{"compound": "LaYSc2O6", "space_group": "Cm", "system": "+2.25% uniaxial deformation along [100]", "method": "r2SCAN", "CBM effective mass [m_0]": 1.45}
{"compound": "Ga8P3As5", "space_group": "P2", "system": "-2.25% uniaxial strain along [100]", "method": "PBEsol", "CBM effective mass [m_0]": 0.06}
{"compound": "BC8 carbon", "system": "ε_biax = +1.2% in the (110) plane", "method": "SCC-DFTB (tight binding)", "CBM effective mass [m_0]": 0.54, "expt.": "unstrained C (diamond, Fd-3m): electron mass = 0.386 m_e (single crystal, conductivity, time-resolved cyclotron resonance)"}
{"compound": "BaCl2", "space_group": "Pnma", "system": "-2.25% biaxial strain in the (100) plane", "method": "rSCAN", "CBM effective mass [m_0]": 0.65}
{"compound": "RbAgI2", "space_group": "P-3m1", "method": "PBE", "CBM effective mass [m_0]": 0.25}
{"compound": "CaSnCdO3", "space_group": "P4mm", "method": "r2SCAN", "CBM effective mass [m_0]": 0.42}
{"compound": "indium monotelluride", "system": "2D form, biaxial in-plane strain ε = +1%", "method": "LDA", "CBM effective mass [m_0]": 0.13}
{"compound": "niobium oxytrichloride", "space_group": "P42/mnm", "system": "pressurized to 1.5 GPa", "method": "r2SCAN+D3(BJ)", "CBM effective mass [m_0]": 1.05}
{"compound": "InB2N3", "space_group": "P63/mcm", "method": "rev-vdW-DF2", "CBM effective mass [m_0]": 0.87}
{"compound": "CaPbSn2O6", "space_group": "Amm2", "method": "vdW-DF", "CBM effective mass [m_0]": 0.22}
{"compound": "PbGeSSe", "space_group": "Pmn21", "method": "PBEsol", "CBM effective mass [m_0]": 0.14}
{"compound": "BaPbZr2O6", "space_group": "Pmm2", "system": "-1.6% uniaxial deformation along [001]", "method": "PBE", "CBM effective mass [m_0]": 0.70}
{"compound": "Cd3F2Br4", "space_group": "I4/mmm", "method": "r2SCAN", "CBM effective mass [m_0]": 0.29}
{"compound": "MgGe2O3", "space_group": "P4mm", "method": "LDA", "CBM effective mass [m_0]": 0.44}
{"compound": "ScTaCl8", "space_group": "P2", "method": "r2SCAN+rVV10", "CBM effective mass [m_0]": 2.86}
{"compound": "HgBe5Te6", "space_group": "Cm", "method": "PBEsol", "CBM effective mass [m_0]": 0.34}
{"compound": "Cd5STe4", "space_group": "R3m", "system": "+1.6% uniaxial deformation along [11-20]", "method": "PBEsol", "remark": "doubtful: the gap is so narrow that the bands may be inverted", "CBM effective mass [m_0]": 0.05}
{"compound": "ScAlN2", "space_group": "P3m1", "method": "PBE", "remark": "doubtful", "CBM effective mass [m_0]": 0.81}
{"compound": "In2ScAlO6", "space_group": "Cm", "system": "-2% uniaxial strain along [100]", "method": "PBE", "CBM effective mass [m_0]": 0.30}
{"compound": "In2Ga3P5", "space_group": "R3m", "method": "PBEsol", "CBM effective mass [m_0]": 0.11}
{"compound": "sodium thioantimonite", "space_group": "R3c", "system": "pressurized to 4 GPa", "method": "PBEsol", "remark": "doubtful", "CBM effective mass [m_0]": 0.78}
{"compound": "Pb2HfSnO6", "space_group": "P4/mmm", "method": "PBE", "CBM effective mass [m_0]": 0.32}
{"compound": "ScSnSe2I", "space_group": "I-4m2", "method": "PBEsol", "CBM effective mass [m_0]": 0.19}
{"compound": "Ge3Si7", "space_group": "Imm2", "system": "+3% biaxial strain in the (001) plane, other dimensions held", "method": "revTPSS", "CBM effective mass [m_0]": 0.26}